First-principles data

Crystal & Space group & Functional & Result \\
\hline
LuPd2Si2 & I4/mmm, #139 & DFT (PBEsol) & density of states within about 0.2 eV of the Fermi level 0.500 states/eV per atom \\
PdPt2 & Immm, #71 & vdW-DF2 & density of states within about 0.2 eV of the Fermi level 2.201 states/eV per atom; mean Fermi velocity 2.641 10⁵ m/s \\